* PbSrHf2O6 [P-6m2], on the lattice of PbSrPt2O6: r²SCAN (remark: doubtful) electron band mass 0.47 m₀
* Ti2BiLiO6 [R3, rhombohedral], +2% biaxial strain in the (0001) plane: PBEsol electron band mass 0.88 m₀
* Zn2STe [R3m, rhombohedral], -1.6% biaxial strain in the (0001) plane: PBEsol (remark: doubtful: the gap is so narrow that the bands may be inverted) electron band mass 0.10 m₀
* ZnLiCsF4 [P4/mmm, tetragonal], at 4 GPa: PBE+D3 electron band mass 0.54 m₀
* high quartz (SiO2), -0.75% biaxial strain in the (10-10) plane: SCAN electron band mass 0.52 m₀ [observed: SiO2 (amorphous): electron mass 0.5 m_e (film, tunnelling effective mass, thermally grown thin oxide, Fowler-Nordheim tunnelling)]
* ScLa5O9 [P3m1, trigonal]: PBE electron band mass 1.85 m₀
* Hg2BrI [I4mm, tetragonal], +1% biaxial strain in the (110) plane: PBEsol electron band mass 0.25 m₀
* TaCuS3 [Pnma, orthorhombic], +2% biaxial strain in the (001) plane, other dimensions held: PBEsol electron band mass 1.04 m₀
* CdYRbN2 [P222, orthorhombic], +2.4% biaxial strain in the (100) plane, other dimensions held: PBEsol (remark: doubtful: the gap is so narrow that the bands may be inverted) electron band mass 0.26 m₀
* Zr3HfSSe7 [P3m1, trigonal]: GLLB-SC electron band mass 0.51 m₀
* BiCuK2I6 [Fm-3m, cubic]: r2SCAN+D3(BJ) electron band mass 0.21 m₀
* Ti3SrBa2O9 [Cmmm, orthorhombic], -0.75% uniaxial strain along [001]: PBE electron band mass 0.60 m₀
* LaBi3O8 [Cm], +3% biaxial strain in the (100) plane: PBEsol electron band mass 1.70 m₀
* ScLaMgO4 [I4mm, tetragonal]: r²SCAN electron band mass 0.65 m₀
* Cd3SSe2 [Cm], -1.5% uniaxial strain along [001]: PBEsol electron band mass 0.07 m₀
* YGaAlN3 [P3m1]: PBEsol electron band mass 0.38 m₀
* beta-Sn3N4 [P63/m]: r2SCAN+D3(BJ) electron band mass 0.11 m₀
* MgO [Fm-3m, cubic], +3% biaxial strain in the (001) plane, other dimensions held: RPBE+D3 electron band mass 0.33 m₀
* Al4TeSe2S [P3m1, trigonal], +0.75% shear strain between [1-100] and [11-20]: PBE+D3(BJ) (remark: doubtful) electron band mass 0.45 m₀
* Ga3InSe3S [P3m1, trigonal], at 6 GPa: rev-vdW-DF2 (remark: doubtful) electron band mass 0.11 m₀
* AlGa5As6 [P31m, trigonal]: LDA electron band mass 0.05 m₀
* ZrSSe, two-dimensional (2D) nanosheet: GFN1-xTB (tight binding) electron band mass 1.09 m₀
* W4SSe7 [P3m1, trigonal], -1.2% biaxial strain in the (0001) plane: GFN1-xTB (tight binding) electron band mass 0.60 m₀
* HgK4As2 [R-3m, rhombohedral]: PBE electron band mass 0.26 m₀